Formula  Method  Remark  Calculated gap without tail states [eV]
glassy Ge–As–Se (11.5 at.% Ge, 47 at.% As and 41.5 at.% Se)  r²SCAN+D3  a learned potential made the glass  1.62
glassy Ge–Si–Sb–Se (40 at.% Ge, 7 at.% Si, 10 at.% Sb and 43 at.% Se)  r²SCAN+D3  a learned potential made the glass  1.34
glassy Ge–Si–Se–S (30 at.% Ge, 10 at.% Si, 22.8 at.% Se and 37.2 at.% S)  DFT-HSE06  a learned potential made the glass  2.54
glassy Si–As–Se (11.5 at.% Si, 48 at.% As and 40.5 at.% Se)  DFT-HSE06  a learned potential made the glass  2.13
glassy Ge–Se (35 at.% Ge and 65 at.% Se)  DFT-HSE06  a learned potential made the glass  2.15
glassy Ge–As–Se (6 at.% Ge, 48 at.% As and 46 at.% Se)  DFT-HSE06  a learned potential made the glass  2.10
glassy GeSiTe (atomic ratio Ge:Si:Te = 20:10:70)  DFT-HSE06  a learned potential made the glass  1.39
glassy Ge–As–Sb–Te–Se (18 at.% Ge, 27 at.% As, 10 at.% Sb, 36.9 at.% Te and 8.1 at.% Se)  DFT-HSE06  a learned potential made the glass  1.45
glassy Ge–As–Sb–Se (14 at.% Ge, 18 at.% As, 6 at.% Sb and 62 at.% Se)  DFT-HSE06  a learned potential made the glass  2.23
amorphous Sb18Te44.3S37.7  DFT-HSE06  a learned potential made the glass  1.37
glassy Ge–Te–Se (20 at.% Ge, 65.6 at.% Te and 14.4 at.% Se)  r²SCAN+D3  a learned potential made the glass  1.05
glassy Si–Te–Se (19 at.% Si, 26.7 at.% Te and 54.3 at.% Se)  DFT-HSE06  a learned potential made the glass  1.97
amorphous As16Se84  DFT-HSE06  a learned potential made the glass  2.10
glassy Si–Sb–Se (13 at.% Si, 17 at.% Sb and 70 at.% Se)  r²SCAN+D3  a learned potential made the glass  1.57
amorphous Ge22Si7Sb5S52.8Se13.2  DFT-HSE06  a learned potential made the glass  2.81
glassy As–Te–S (50 at.% As, 7 at.% Te and 43 at.% S)  DFT-HSE06  a learned potential made the glass  2.25
glassy Si–As–Te–Se (14 at.% Si, 15 at.% As, 58.2 at.% Te and 12.8 at.% Se)  DFT-HSE06  a learned potential made the glass  1.55